SOGGA11-X run on LiAlO2 (lithium metaaluminate) [I-42d, no. 122], I-4 site ordering finished: relative energy vs. I-42d ordering = 0.000 meV/atom